HSE06 on r²SCAN geometries run on silicon carbide (SiC) (P6₃mc), Cr_Si at a 30° Si-core Shockley partial on the (0001) basal plane, 4H polytype, Burgers vector 1/3⟨1-100⟩, line along ⟨11-20⟩, glide plane (0001), core structure: glide set, with its core atoms paired along the line, one defect per 12.3 Å of line (remark: the same calculation in r2SCAN missed its lab check in Si) finished: defect–dislocation binding energy at E_F = E_V + 0.72 eV, positive for attraction = 0.69 eV, defect–dislocation binding energy at E_F = E_V + 2.96 eV, positive for attraction = 0.96 eV
r2SCAN run on silicon (Si) (Fd3̄m), Si-site Cr at a perfect (undissociated) screw dislocation, Burgers vector 1/2⟨110⟩, line along ⟨110⟩, core structure: glide set, reconstructed with a double period, one defect per 15.4 Å of line (remark: this method missed its lab check) finished: segregation energy from the bulk (charge state 0) to the dislocation core (charge state -1), Fermi level at mid-gap, sign chosen so that positive means attraction = 1.02 eV, segregation energy to the dislocation for charge state 0, sign chosen so that positive means attraction = 0.82 eV, segregation energy to the dislocation for charge state -1, sign chosen so that positive means attraction = 1.41 eV